First-principles data

According to GGA-PBEsol, CoNi [P-3m1] has a formation energy from the elements of -0.01 eV per atom. At the MACE-MPA-0 (machine-learned potential) level, Ba2Pd3O5 [Cmmm] (at 10 GPa) shows a volume of 15.0 Å3/atom. At the r2SCAN+rVV10 level, Mo3HfSe2Te6 [P3m1, No. 156] shows a volume of 25.6 Å3/atom. At the LDA level, MnAgTe2 [R3m, No. 160] (remark: not the ground state; doubtful) shows a MAE per atom (> 0 for easy axis) of 0.013 meV atom⁻¹, a magnetocrystalline anisotropy energy per unit volume (positive values favor an easy axis) of 0.092 MJ/m³ and a μ_orb of the most magnetic element of 0.085 μB. According to MACE-MPA-0 (machine-learned potential), ZrNbVN3 [Imm2] has a volume of 10.8 Å3/atom. According to vdW-DF-C09, Pd4AsN7 [R3, No. 146] (remark: doubtful: it includes the strain energy of another functional's geometry) has a formation energy from the elements of 0.23 eV per atom. According to HSE, NiVSi [P-62m, No. 189] (remark: not the ground state; without LO-TO splitting) has a highest phonon wavenumber at q = 0 (without LO–TO splitting) of 418 cm⁻¹. At the r²SCAN level, ZnAu6Sc [P4/mmm, No. 123] shows a density of states within about 0.2 eV of the Fermi energy of 0.438 states/eV per atom.